Simulation summary

Formula  System  Functional  Remark  E_rel of the parent crystal (reference: bulk monoclinic P21/c) [meV per cation]
Pca2_1 ZrO₂ (001) slab in vacuum (6 cation layers)  polar direction c, O exchanged for NH at a coverage of 2 per 27 Å² per face, face signs follow the as-cut polarization  LDA on r²SCAN+rVV10 geometries  not checked against measurements  40.1
freestanding (110)-oriented tetragonal HfO₂ (P42/nmc) thin film with a thickness of 6 cation layers  indexed using lattice constants 3.6 × 3.6 × 5.2 Å, double-sided O adsorption as peroxo species, +1 O per face per lateral cell of 26 Å²  one-shot HSE06 on r²SCAN+rVV10 orbitals and geometries  not checked against measurements  155.5
Pca2_1 Hf₀.₅Zr₀.₅O₂ (001) slab in vacuum (5 cation layers)  c-axis bulk polarization, alternating hafnium and zirconium planes, uncovered surfaces, face polarity assigned as cut  PBEsol on r²SCAN+rVV10 geometries  not checked against measurements  55.8